Calculated properties

At the rev-vdW-DF2 level, SiMe3(NMe2) adsorbed on TiN(111), with a full layer of O in the places of the next N, and H on one O in three (coverage 1.08 per nm², intact) (remark: not checked against measurements; an idealized termination) shows an adsorption energy (negative if bound) of -1.12 eV.

According to transition-state theory on optB88-vdW//r²SCAN+rVV10, the reaction Hf(NMe2)4 → HfC8H24N4(H)* (in which the surface's O-H bond parts, with what it took from the surface in brackets; Hf(NMe2)4 = tetrakis(dimethylamido)hafnium) at a full inhibitor layer of trichloro(propyl)silane (bound by Si(nPr)Cl3 + H* → SiC3H7Cl2* + HCl; 2.5 per nm²) on OH-terminated amorphous HfO2 (6.7 OH nm⁻²) (10 Pa gas pressure, 1.19 nm² cell) (remark: not checked against measurements; one patch of a glass that a learned potential made; the product can fall back, so it assumes a further step that takes 1 s; with estimated vibrations) has a log10 of the net rate per site in s⁻¹, ignoring competing reactions (150 °C) of -11.3, a log10 of the net rate per site in s⁻¹, ignoring competing reactions (250 °C) of -13.1 and a log10 of the net rate per site in s⁻¹, ignoring competing reactions (350 °C) of -14.4.

According to harmonic transition-state theory on optB88-vdW//rev-vdW-DF2, the reaction Ir(EtCp)(cod)* → Ir(cyclo[CCH2CH2CHCHCH2CH2CH])(EtCp)* + H* on Ir(111) precovered with 7.4 O per nm² (1.61 nm² cell, cod: 1,5-cyclooctadiene) (remark: the same calculation in rev-vdW-DF2 missed its lab check on clean surfaces' barriers; any barrier to entering the layer is left out; may be too fast, as any rise to the separated fragments isn't counted) has a log10 of the reaction probability per collision from the gas (300 °C, if the layer doesn't block it) of -0.5.

According to r²SCAN + a Boltzmann size-effect model, MoPt2-type Ni2V ((110)-oriented single crystal, current in the (110) plane at 90° to [1-10], completely diffuse boundary scattering at the surfaces) (remark: not checked against measurements; its bulk resistivity comes from a calculation that missed its lab check) has a thin-film resistivity at 295 K (5 nm thick) of 71.2 μΩ cm, a thin-film resistivity at 295 K (10 nm thick) of 57.3 μΩ cm and a thin-film resistivity at 295 K (20 nm thick) of 49.9 μΩ cm.

According to HSE06 on r²SCAN geometries, an O atom (bonded to 1 In, 1 Ga and 2 Zn; 3.38 Å from the defect) at an O vacancy (charge 0; the missing O was bonded to 4 Zn; nearest metals Zn at 1.5 Å, Zn at 1.8 Å, Zn at 1.9 Å, Zn at 2.8 Å and Zn at 3.3 Å) in amorphous In-Ga-Zn oxide (In:Ga:Zn = 1:1:4) (remark: such values missed their lab check; a learned potential made the glass) has a quadrupole coupling C_Q of ¹⁷O of 1.60 MHz.

According to r²SCAN-D4//ωB97X-D3(BJ), gaseous MgCpH (name: (cyclopentadienyl)hydridomagnesium) (remark: not checked against measurements) has a vertical ionization energy of 8.92 eV and an adiabatic ionization energy of 8.46 eV.

According to a mean-field microkinetic model on rev-vdW-DF2 (worse than guessing on published processes), thermal ALD of TiAl on Al-terminated γ-TiAl(110) from TiI4, then Al(CH3)2Cl, then H2 (doses: 10 Pa for 2 s then 100 Pa for 10 s then 100 Pa for 10 s, with 5 s purges) (remark: this model missed its lab check; saturation is unsure, as dense layers rebuild the surface; no growth of TiAl, with solid TiC favoured; that may be false, as this functional puts deposition too far uphill; not yet steady) has a net Al growth per cycle (100 °C) of 0.00 atoms/nm², a net Ti growth per cycle (100 °C) of 0.00 atoms/nm², a net Al growth per cycle (200 °C) of 0.014 atoms/nm² and a net Ti growth per cycle (200 °C) of 0.00 atoms/nm².

According to HSE06 on r²SCAN geometries, an O atom (bonded to 1 In, 1 Ga and 1 Zn at 1.82 to 2.12 Å) in amorphous oxide with a metal composition of In:Ga:Zn = 2:1:2 (quenched, defect-free, sample ID 1) (remark: such values missed their lab check; a learned potential made the glass) has a quadrupole coupling C_Q of ¹⁷O of 4.82 MHz.